Calculations on a Zn atom (neighbours O at 1.90, 1.97, 2.00, 2.17 and 2.40 Å; nearest metal Zn at 2.92 Å) in amorphous In-Ga-Zn oxide (In:Ga:Zn = 3:1:1) (defect-free, quenched sample 4) with HSE06 ΔSCF on r2SCAN geometries (remark: not checked against measurements; a learned potential made the glass) yield a Zn 2p BE shift vs. mean Zn BE of the defect-free film of -0.33 eV. With PBEsol ΔSCF on HSE06 geometries, we obtain for a Zn atom (bonded to 3 O at 1.86 to 1.94 Å; 3.4 Å from the defect's centre; 1.8 Å into the amorphous InGaZn4O7 from the interface) at an O vacancy with 2 N in place of 2 O beside it (charge +2; 1.2 Å into the amorphous Al2O3 from the interface) in a stack of amorphous Al2O3 on amorphous InGaZn4O7 (remark: atoms' shifts narrowly missed their lab check; one small model of the interface; includes a wider rearrangement of the stack) a Zn 2p XPS peak shift toward higher binding energy from the average position inside the amorphous InGaZn4O7 before the defect is introduced of 0.75 eV, an initial-state term of the Zn 2p XPS chemical shift, measured from the mean peak position within the amorphous InGaZn4O7 layer of the model without the defect of 0.85 eV and a screening contribution to the Zn 2p binding-energy shift with respect to the average inside the a-InGaZn4O7 without the defect of -0.10 eV. Calculations on a Zn atom (neighbours O at 1.85, 1.89 and 1.90 Å; nearest metal Ga at 2.88 Å; 2.46 Å from the defect) at an O vacancy (charge +2; the missing O was bonded to 1 In, 1 Ga and 1 Zn; nearest metals In at 2.4 Å, Zn at 2.5 Å, Ga at 3.0 Å, Ga at 3.4 Å and Zn at 3.8 Å) in amorphous InGaZnO4 of low density (4.75 g/cm³) with r2SCAN ΔSCF (remark: not checked against measurements; a learned potential made the glass; includes a lasting rearrangement of the glass; without the cell's charged background, about 0.2 eV higher per unit of positive charge) yield a Zn 2p BE shift vs. mean Zn BE of the defect-free film of -0.05 eV. Calculations on a Zn atom (with a share of the trapped electrons; neighbours O at 1.94, 2.03 and 2.13 Å; nearest metal Zn at 2.40 Å; 3.83 Å from the defect) at an O vacancy holding one H (charge -1; as H on metal; the missing O was bonded to 2 In and 2 Zn; nearest metals Zn at 1.8 Å, In at 2.0 Å, In at 2.3 Å, Zn at 2.4 Å and Zn at 3.3 Å) in amorphous In-Zn-O with In:Zn = 1:3 with r2SCAN ΔSCF (remark: not checked against measurements; a learned potential made the glass; it may ionize in a larger cell; metals trap two of the electrons, and in HSE06 such forms are almost never as stable as charge +1; without the cell's charged background, about 0.2 eV higher per unit of positive charge) yield a Zn 2p BE shift vs. mean Zn BE of the defect-free film of -0.31 eV.